First-principles data

* SrMg4AgZn2 in R-3m, Ag-site Au, 1/4 substitution: MS-B86bl (remark: doubtful: it includes the strain energy of another functional's geometry) energy of substitution -0.98 eV